Computed values

With HSEsol, we obtain for TiAl<sub>2</sub> (space group Cmcm, No. 63) (on the lattice of TiSi2) a calculated band gap E<sub>g</sub> of 0.00 eV.
With DFT (LDA), we obtain for TlMnBr<sub>3</sub> (space group Pm-3m, No. 221) (on the lattice of TlMnCl3) a calculated band gap E<sub>g</sub> of 1.42 eV.